La4AsPS2 (space group P2/m) | r²SCAN+rVV10 | real part of the dielectric constant at a wavelength of 633 nm: 4.8 | dielectric loss factor ε″ at 633 nm wavelength: 0.94
PbSe2 (space group I4/mcm) | HSE | calculated energy gap: 0.13 eV
Pd2CuAu6 (space group C2/m) | r²SCAN | formation energy from the elements: -0.04 eV/atom
CrRh2 (space group I4/mmm) | r²SCAN | magnetic moment: 0.00 μB/atom
PbIrCl6 (space group P-1) | HSE | max abs(m) in Ir atomic spheres: 0.58 μ_B
Ni9CuAl2 (space group P4/mmm) | r²SCAN | bulk modulus B_0: 203 GPa
YCo5P3 (space group Cmcm) | r²SCAN | yttrium 4d density of states at the Fermi energy per eV per yttrium atom: 0.29 | cobalt 3d density of states at the Fermi energy per eV per cobalt atom: 0.51 | phosphorus 3p density of states at the Fermi energy per eV per phosphorus atom: 0.15
YSn2 (space group Cmcm) | r²SCAN | CIE 1976 lightness: 79 | a* value: 1 | yellowness (b*): 3 | CIE 1976 a,b chroma: 4
Ag2SnTe3 (space group Fdd2) | r²SCAN+rVV10 | average Bader charge of Ag: 0.13 e | average Bader charge of Sn: 0.78 e | average Bader charge of Te: -0.35 e
Mn11Ta4O21 (space group P-3c1) | r²SCAN+U | Mn 3d orbital occupancy per atom: 5.2 | mean energy of the filled manganese 3d states measured from the valence band edge: -2.63 eV | Ta 5d orbital occupancy per atom: 2.4 | mean energy of the filled tantalum 5d states measured from the valence band edge: -5.28 eV | O 2p orbital occupancy per atom: 5.1 | mean energy of the filled oxygen 2p states measured from the valence band edge: -3.96 eV
NbAs2 (space group C2/m) | r²SCAN | CIE 1976 lightness: 75 | a* value: 1 | yellowness (b*): -1 | CIE 1976 a,b chroma: 1
Ni2Pd3O8 (space group C2/m) | r²SCAN+U | Neel temperature: 31 K | magnetic ordering temperature in the mean-field approximation: 52 K | paramagnetic Curie–Weiss temperature: -49 K | bandwidth of spin-wave excitations: 14 meV | spin-wave velocity v_sw (maximum): 5.1 km/s | lowest magnon velocity: 3.4 km/s
BaNiAl6 (space group P4/mmm) | r²SCAN | magnitude of e²qQ/h at the Ni site: 3.80 MHz | highest zero-field quadrupole resonance frequency of the Ni nuclei: 1.90 MHz
Li2MgZnAs2 (space group P-4m2) | r²SCAN | distance to the convex hull: 17 meV/atom | atomization energy per atom: 2.76 eV/atom | D_calc: 3.82 g cm⁻³
HfTiMo14 (space group Cmmm) | r²SCAN | average QTAIM atomic volume of Hf: 13.4 Å^3 | average QTAIM atomic volume of Ti: 10.1 Å^3 | average QTAIM atomic volume of Mo: 16.5 Å^3
BiCrBr6 (space group C2) | r²SCAN+U+rVV10 | size of the spin moment per chromium atom with spin-orbit interaction included: 2.90 μ_B | net spin moment with SOC: 3.00 μB per formula unit
Gd2ZnGa3 (space group Cm) | r²SCAN | Ga 4s orbital occupancy per atom: 1.1 | occupied Ga 4s band center relative to the Fermi level: -6.91 eV | Ga 4p orbital occupancy per atom: 2.4 | occupied Ga 4p band center relative to the Fermi level: -2.88 eV
BaSr2CaIn4 (space group R-3m) | r²SCAN | average Bader charge of Ba: 1.06 e | average Bader charge of Sr: 1.28 e | average Bader charge of Ca: 1.33 e | average Bader charge of In: -1.24 e
C12H10BiBr3N2 (space group P-1) | r²SCAN+rVV10 | Bi-site V_zz: 24.1 ×10²¹ V/m² | η_Q(Bi): 0.07 | magnitude of e²qQ/h at the Bi site: 246 MHz | highest zero-field quadrupole resonance frequency of the Bi nuclei: 41.0 MHz
BaSrCaBr6 (space group P-31c) | r²SCAN+rVV10 | distance to the convex hull: 64 meV/atom | atomization energy per atom: 4.06 eV/atom | D_calc: 3.66 g cm⁻³
Au3In2Sn2 (space group C2/m) | r²SCAN | 44 component of the elastic stiffness tensor in Voigt notation: 11.0 GPa | 55 component of the elastic stiffness tensor in Voigt notation: 24.4 GPa | 66 component of the elastic stiffness tensor in Voigt notation: 13.3 GPa | 15 component of the elastic stiffness tensor in Voigt notation: -0.2 GPa | 25 component of the elastic stiffness tensor in Voigt notation: 11.2 GPa | 35 component of the elastic stiffness tensor in Voigt notation: -13.3 GPa
Hf4Ru3Cu (space group Pmmm) | r²SCAN | bulk modulus B_0: 188 GPa
LaNiPdSi2 (space group I-4m2) | r²SCAN | La-site V_zz: -0.43 ×10²¹ V/m² | η_Q(La): 0.00 | magnitude of e²qQ/h at the La site: 2.16 MHz | highest zero-field quadrupole resonance frequency of the La nuclei: 0.462 MHz | Ni-site V_zz: 0.19 ×10²¹ V/m² | η_Q(Ni): 0.00
Zr5C3As2 (space group R-3m) | r²SCAN | zirconium 4d density of states at the Fermi energy per eV per zirconium atom: 0.57 | carbon 2p density of states at the Fermi energy per eV per carbon atom: 0.11 | arsenic 4s density of states at the Fermi energy per eV per arsenic atom: 0.011 | arsenic 4p density of states at the Fermi energy per eV per arsenic atom: 0.30
LaRu2PdGa4 (space group R-3m) | r²SCAN | magnitude of e²qQ/h at the Ru site: 6.53 MHz | highest zero-field quadrupole resonance frequency of the Ru nuclei: 1.96 MHz | Pd-site V_zz: -0.54 ×10²¹ V/m² | η_Q(Pd): 0.00 | magnitude of e²qQ/h at the Pd site: 8.63 MHz | highest zero-field quadrupole resonance frequency of the Pd nuclei: 2.59 MHz
C4H14O8P2Zn (space group C2/c) | r²SCAN+rVV10 | Pugh ratio (K/G): 2.05 | longitudinal wave velocity: 4.18 km/s | sound velocity v_T (shear mode): 2.27 km/s | average elastic wave velocity v_m: 2.54 km/s | Debye characteristic temperature: 358 K | minimum lattice thermal conductivity: 1.1 W/m·K
Y8AsP3Se4 (space group R-3m) | r²SCAN | unscreened Drude plasma frequency ħω_p: 4.31 eV | smallest eigenvalue of the unscreened plasma frequency tensor: 3.64 eV | lowest plasmon energy: 1.77 eV | energy width of the transparent range above the plasmon: 0.43 eV | solar absorptance of an opaque sample: 56 % | visible transmittance T_vis at a film thickness of 10 nm: 78 %
C16H12ClFO3S (space group P-1) | r²SCAN | r2SCAN gap without SOC: 3.50 eV
Mg2Ni3Sn3 (space group P63/mcm) | r²SCAN | small-sphere absorption in water over the 400–700 nm range: 15 μm²/μm³ | small-sphere absorption in water over the 700–1350 nm range: 5.2 μm²/μm³
Rb2CeNdSe4 (space group P2/m) | r²SCAN+rVV10 | Nd–Se nearest-neighbor distance: 2.98 angstrom | Ce–Se nearest-neighbor distance: 2.99 angstrom | Rb–Se nearest-neighbor distance: 3.43 angstrom
KLiPbCl6 (space group P312) | r²SCAN+rVV10 shifted to the HSE06 gap | refractive index for 589 nm light polarised normal to the c axis: 1.92 | refractive index n_c at 589 nm: 1.85
C22H30CdCl2N10O6S2 (space group P-1) | r²SCAN+rVV10 | formation energy from the elements: -0.20 eV/atom